Calculated properties

transition-state theory on ωB97M(2)//PBE0-D3(BJ) predicts that the gas-phase reaction GeH3(NHtBu) → GeH3(NH2) + Me2C=CH2 (remark: not checked against measurements) has a log10 of the high-pressure-limit rate constant in s⁻¹ at 200 °C of -18.3, a log10 of the high-pressure-limit rate constant in s⁻¹ at 300 °C of -12.8 and a log10 of the high-pressure-limit rate constant in s⁻¹ at 400 °C of -8.9.